Calculated properties

| formula | case | functional | mean atomic charge of Li from Bader analysis [e] | mean atomic charge of Hf from Bader analysis [e] | mean atomic charge of Zr from Bader analysis [e] | mean atomic charge of O from Bader analysis [e] |
|---|---|---|---|---|---|---|
| monoclinic P21/c Hf$_{0.5}$Zr$_{0.5}$O$_{2}$ with 6.25% cation-site Li doping and 4.69% of O sites vacant for charge compensation | fully relaxed, single Hf$_{15}$Zr$_{15}$Li$_{2}$O$_{61}$ SQS | r2SCAN+rVV10 | 0.91 | 2.71 | 2.67 | -1.35 |